Computed values

substitutional F at the O site in amorphous Ga2O3, O site, d(Ga–O) = 1.83, 1.93, 1.95 Å in the defect-free cell by DD-PBE0 (remark: a learned potential made the glass; not checked against measurements; one site in one model) → reaction energy E_r for occupying the vacant O site from ½F2 (charge state going from 0 to +1, electron chemical potential at the CBM, negative if downhill) -3.54 eV, reaction energy E_r for occupying the vacant O site from ½F2 (charge state going from +2 to +1, electron chemical potential at the CBM, negative if downhill) -5.81 eV
an isolated pair of neutral Fe and Ba atoms, lowest electronic state found, relative to the separate atoms by scalar-relativistic Hartree-Fock (remark: not checked against measurements) → two-body interaction energy at 0.3 Å separation 8882.7 eV, two-body interaction energy at 0.35 Å separation 5987.7 eV, two-body interaction energy at 0.4 Å separation 4200.7 eV, two-body interaction energy at 0.45 Å separation 2989.7 eV, two-body interaction energy at 0.5 Å separation 2132.1 eV, two-body interaction energy at 0.6 Å separation 1155.0 eV
amorphous In-Ga-O with In:Ga = 3:1, H atom (neighbours In at 1.82 Å (which has 5 O), In at 1.86 Å (4 O); nearest O at 2.49 and 2.58 Å) at interstitial H (charge -1; as H on metal; nearest metals In at 1.8 Å, In at 1.9 Å, Ga at 3.1 Å, In at 3.2 Å and In at 3.4 Å) by LAK on r²SCAN geometries (remark: such values missed their lab check, which had only other elements; a learned potential made the glass; usually not the lowest form at this charge; includes a lasting rearrangement of the glass) → ²H quadrupole coupling constant C_Q 0.083 MHz, η_Q 0.12
wurtzite AlN with 16.7% Lu on the cation sublattice, (0001) film, +2% epitaxial strain, one Al40Lu8N48 SQS supercell by LDA (remark: the same calculation in r2SCAN+rVV10 missed its lab check) → thickness-mode electromechanical coupling coefficient kt² 21.0 %
amorphous WO3 with 4.1 OH/nm² (model of the native oxide on W), reaction O-[C5H13O2Si]* + Hf(NMe2)4 → O-Hf(NMe2)3* + [C5H13O2Si]NMe2 (Hf(NMe2)4 = tetrakis(dimethylamido)hafnium) at a full inhibitor layer of trimethoxy(propyl)silane (bound by Si(nPr)(OMe)3 + H* → SiC5H13O2* + CH4O; 2.0 per nm²), less one molecule per cell,, supercell area of 1.46 nm² by HSE06-D3(BJ)//r²SCAN+rVV10 (remark: not checked against measurements; one patch of a glass that a learned potential made) → reaction energy from the separated reactants to the adsorbed products -0.41 eV
InAl7N8 in Cm, Ni incorporated on the Al sublattice, alloy with ordered site occupancy, 2a crystallographic site with 4 adjacent nitrogen atoms, 1.91 Å away on average by r²SCAN → Ni site-projected magnetic moment inside the PAW augmentation sphere, defect charge +1 1.39 μ_B, Ni site-projected magnetic moment inside the PAW augmentation sphere, defect charge 0 1.78 μ_B, Ni site-projected magnetic moment inside the PAW augmentation sphere, defect charge -1 1.57 μ_B, Ni site-projected magnetic moment inside the PAW augmentation sphere, defect charge -2 0.92 μ_B
fcc Cu(110) with 12.9 O atoms per nm², deposited at random and annealed, mean of 2 samples, 108 Å² surface cell by r²SCAN + Boltzmann transport (remark: this method missed its lab check; some of the deposited atoms didn't stay; a lower electronic state was found but not used) → surface diffuseness 1 − p (0 = fully specular) 0.590, thickness-normalized surface resistivity contribution, Δρ·t per surface, thick film, current-direction average 7.76 μΩ cm nm, Δρ·d per surface, thick-film limit, I ∥ [1-10] 7.53 μΩ cm nm, Δρ·d per surface, thick-film limit, I ∥ [001] 8.00 μΩ cm nm
an isolated pair of neutral Cu and Ge atoms, lowest electronic state found, relative to the separate atoms by scalar-relativistic CCSD(T) (remark: not checked against measurements) → two-body interaction energy at 0.9 Å separation 166.4 eV, two-body interaction energy at 1 Å separation 97.10 eV, two-body interaction energy at 1.1 Å separation 57.77 eV, two-body interaction energy at 1.2 Å separation 34.91 eV, two-body interaction energy at 1.3 Å separation 21.14 eV, two-body interaction energy at 1.4 Å separation 12.61 eV
gas-phase reaction La(NEt2)3 + NH3 → La(NH2)(NEt2)2 + HNEt2 by transition-state theory on PBE0-D3(BJ) (remark: not checked against measurements; the saddle lies below the separated products; the reactants first form a complex; the barrier from the reactants' complex may be much higher) → log10 of the effective first-order rate constant in s⁻¹ for 100 Pa of coreactant at 300 °C 6.3, log10 of the effective first-order rate constant in s⁻¹ for 100 Pa of coreactant at 400 °C 5.8
gas-phase dissociative ionization e⁻ + ZnMe2(PH3) → ZnMe(PH3)⁺ + CH3 + 2 e⁻ by r²SCAN-D4//ωB97X-D3(BJ) (remark: not checked against measurements) → reaction threshold energy from thermochemistry at 0 K 8.28 eV
[Ru(C6H5N3)(H2O)5]²⁺ dissolved in water, octahedral, singlet, ligand bound by 1 ring N, protonated at ring N; ligand, in any protonation state: benzotriazole by ωB97M-V/SMD//B3LYP-D4 with 12 explicit outer waters → total IAO charge of the explicit outer hydration shell 0.51 e
amorphous InGaZnO4 (cooled at 3 K/ps), O atom (bonded to 1 In and 2 Ga; to 2 In and 2 Ga without the defect; 3.16 Å from the defect) at an O vacancy holding two H (charge 0; as two H on metals; the missing O was bonded to 3 Ga; nearest metals Ga at 1.6 Å, Ga at 2.1 Å, Ga at 2.8 Å, Ga at 2.9 Å and Zn at 3.3 Å) by r²SCAN (remark: not checked against measurements; a learned potential made the glass; includes a lasting rearrangement of the glass; with the core hole its sign may differ) → O 1s binding energy shift in the initial-state approximation, relative to the O mean in the pristine film 0.40 eV, change in the atom's initial-state O 1s binding energy on introducing the defect -0.32 eV
Si28B24N54C8H10 model of amorphous SiBCN with 8 at.% hydrogen, reaction B-N + NH3 → B-NH2 + H-N of one molecule with one B-N bond, one site selected for a low TS, d(B–N) = 1.46 Å, neighbors: 1 N + 2 C (attacked B), 1 B + 2 Si (leaving N), angles to the bond at N = 98°, 130° by r²SCAN+rVV10 (remark: this method missed its lab check on reaction energies; the glass is a bond-switching model; this glass's gap and easiest reactions may be those of defects; the attacked bond doesn't fully break) → energy of reaction from the separated gas molecule and glass, negative when energetically favored -0.70 eV
InSb in F-43m, intrinsic-type stacking fault on the (111) plane, 2% biaxial tensile strain in the plane by r²SCAN → dilatation normal to the fault plane 0.036 Å, potential energy offset for electrons across the fault, cation-face side minus anion-face side 0.011 eV
bare monoclinic HfO2(-111) substrate, ordered monolayer of the thiol C6H5F9S (R-SH → RS* + H*, R = 1H,1H,2H,2H-perfluorohexyl, H* on a surface anion), coverage 2.29 molecules nm⁻², 1 per surface cell by rev-vdW-DF2 (remark: not checked against measurements) → ΔE_rxn per molecule (vs uncoated surface + gas, negative if favourable) -2.01 eV, area-normalized reaction energy with respect to the uncoated substrate and the vapor (negative values favorable) -4.6 eV/nm²
bond scission of adsorbed CH3CCH that gives CH3CC* and H* on ruthenium (10-15) by optB88-vdW//rev-vdW-DF2 (remark: the same calculation in rev-vdW-DF2 missed its lab check) → forward activation barrier from the adsorbed reactant 0.15 eV, transition-state energy referenced to the vapour-phase reactant -2.88 eV
gaseous Ga(EtCp)Me2⁻, doublet, anion of: (ethylcyclopentadienyl)dimethylgallium by ωB97X-D3(BJ) → shortest Ga–C bond length (central atom to ligand) 2.012 Å, longest centre–ligand distance r_max(Ga–C) 3.568 Å, C-Ga-C bond angle 114 deg, smallest C-Ga-EtCp angle 86 degrees, largest C-Ga-EtCp angle 116 degrees
an isolated pair of neutral Ag and Ir atoms, lowest electronic state found, relative to the separate atoms by scalar-relativistic r²SCAN (remark: not checked against measurements) → two-body interaction energy at 0.9 Å separation 433.2 eV, two-body interaction energy at 1 Å separation 266.3 eV
F(ads) on bare TaC(100), atomic adsorption, 0.78 adsorbates per nm² by RPBE (remark: the same calculation in r2SCAN+rVV10 missed its lab check) → adsorption energy (negative if bound) -5.08 eV, binding energy relative to ½ F2 (negative = more stable than ½ F2) -4.10 eV
Si0.5Ge0.5(100)(2×1) with one Cl per dimer atom, after Cl-to-F exchange of 6.5 Cl/nm², cell area 1.23 nm² by r²SCAN+rVV10 (remark: a rebuilt layer, which a real surface needn't reach; one random arrangement of the alloy) → mean QTAIM (Bader) atomic charge of added F bonded to 1 Si -0.88 e, d(F-Si), mean for added F bonded to 1 Si 1.601 Å
vacuum-separated Hf0.5Zr0.5O2 (111) slab containing 5 cation planes and constructed from the nonpolar orthorhombic structure (space group Pbcn), indexed with a = 4.9 Å, b = 5.7 Å, c = 5.2 Å, alternating Hf/Zr layers, no adsorbates by one-shot HSE06 on r²SCAN+rVV10 orbitals and geometries (remark: not checked against measurements; it may have no barrier to the lower form; only metastable) → surface energy σ (mean of both faces) 1.29 J/m2, energy difference E − E_m (m: bulk monoclinic P21/c phase) 471.0 meV per cation
sapphire (Al2O3), N–N complex (N(O)–N(O)), charge -1, spin 1/2, about C1 symmetry, nucleus: O with 4 Al at 1.86 to 1.99 Å, 2.74 Å from the atom with the most spin by HSE → smallest-magnitude principal value of the ¹⁷O hyperfine tensor -6.30 MHz, principal component of A(¹⁷O) with the second-largest magnitude -6.31 MHz, oxygen-17 hyperfine interaction tensor eigenvalue farthest from zero -18.4 MHz, core correction A_1c to the ¹⁷O Fermi-contact hyperfine coupling 3.00 MHz
SiFBr2 + Cl channel of gas-phase SiFClBr2 dissociation by r²SCAN-D4//ωB97X-D3(BJ) (remark: not checked against measurements) → 0 K bond dissociation energy 4.56 eV
appearance of I⁺ from gaseous GeCl2I under electron impact (co-products: GeCl2 + 2 e⁻) by r²SCAN-D4//ωB97X-D3(BJ) (remark: not checked against measurements) → reaction threshold energy from thermochemistry at 0 K 11.37 eV
α-Si3N4 in P31c, Pd on Si's site, on the 6c site with 4 N neighbours at a mean 1.74 Å, with the pure elements as reservoirs by HSE (remark: a hybrid suits this metal reservoir poorly; not checked against measurements) → E_form (E_F at midgap) 7.48 eV, lowest-formation-energy charge state at midgap -1 e, formation energy (charge +1, Fermi level at VBM) 7.86 eV, formation energy (charge 0, Fermi level at VBM) 8.67 eV, formation energy (charge -1, Fermi level at VBM) 10.55 eV, formation energy (charge -2, Fermi level at VBM) 13.79 eV
clean W(110), ordered monolayer of the alkyne C6H10 (R-C≡CH → RCC* + ½ H2, R = butyl), coverage 3.54 molecules nm⁻², 1 per surface cell by rev-vdW-DF2 (remark: not checked against measurements) → ΔE_rxn per molecule (vs uncoated surface + gas, negative if favourable) -4.10 eV, area-normalized reaction energy with respect to the uncoated substrate and the vapor (negative values favorable) -14.5 eV/nm², substrate work function before coating 5.06 eV
amorphous In-Ga-Zn-O (In:Ga:Zn = 10:1:1), O atom (bonded to 3 In; 3.77 Å from the defect) at interstitial H (charge +1; as a hydroxyl; nearest metals Zn at 2.2 Å, In at 2.5 Å, In at 2.6 Å, In at 2.7 Å and In at 2.9 Å) by LAK on r²SCAN geometries (remark: such values missed their lab check; a learned potential made the glass) → ¹⁷O C_Q 2.14 MHz
ZnF2(110), reaction Zn* + 2 F* + 2 Sn(acac)2(g) → Zn vacancy + Zn(acac)2(g) + 2 SnF(acac)(g) at a top Zn atom (originally bonded to 5 F), 1.65 nm² cell by RPBE//r²SCAN+rVV10 (remark: r2SCAN+rVV10 missed its lab check on which materials etch) → overall reaction energy, normalised to the number of atoms removed 0.17 eV
Ti in P63/mmc, bound vacancy–fluorine pair, F coordinated by 5 Ti by r²SCAN → d_min(F-Ti) 2.12 Å, d(F–V_Ti) with the vacancy at the nearest ideal Ti site 1.98 Å
bare Mo(110), reaction MoO2Cl2 → MoO2Cl2* (between the inhibitors) at a full inhibitor layer of ethanethiol (bound by EtSH → C2H5S* + ½ H2; 5.9 per nm²), less one molecule per cell,, 1.54 nm² cell, gas at 10 Pa by transition-state theory on r²SCAN+rVV10 (remark: not checked against measurements; from a constrained structure, not a true saddle; the adsorbed precursor is ionized, so this holds only at about one per cell; the top may be a constrained point on the way into the layer; with estimated vibrations) → log10 of the prefactor of the reaction from the adsorbed state in s⁻¹ at 400 °C 12.2, log10 of the rate constant from the adsorbed state in s⁻¹ at 400 °C 11.6
Si, Ga–vacancy complex (Ga(Si)–Vac(Si)), spin-polarized, total moment 1 μB at charge state 0 and 2 μB at charge state -1 by HSE06 + one-dimensional multiphonon theory (remark: the spin is unsure; from an extrapolated curve; other routes probably dominate; such values missed their lab check badly, and real capture can be far faster) → direct multiphonon hole capture cross-section at 300 K, charge state -1 6.2e-22 cm², direct multiphonon hole capture cross-section at 450 K, charge state -1 7e-20 cm², C_p (300 K, direct multiphonon capture, defect charge q = -1 before capture) 9.6e-15 cm³/s, thermal activation energy of σ_p near 300 K, hole capture by the defect in charge state -1 0.32 eV
gaseous HfH(CH3O)(MeCp)2 by ωB97X-D3(BJ) → molecular dipole moment 2.37 D